According to mBEEF, the point defect Ba(Rb) (next to 3 Bi and 6 K) in Rb2K4SbBi in #187 (1 in 6) (remark: doubtful: it includes the strain energy of another functional's geometry) has a substitution energy of -0.54 eV. According to r2SCAN+rVV10, Al substituting for Si (site 1 of 4) in Ge5Si7 in P-4m2 (1 in 28) has a substitution energy of 0.47 eV.